AuAgRhY (Pmmm) by DFT (r2SCAN) => C_abs/V of a small sphere in water (400–700 nm) 12 μm²/μm³, C_abs/V of a small sphere in water (700–1350 nm) 3.0 μm²/μm³
CuAl2S4 (I-42m) by DFT (r2SCAN) => C_abs/V of a small sphere in water (400–700 nm) 3.5 μm²/μm³, C_abs/V of a small sphere in water (700–1350 nm) 12 μm²/μm³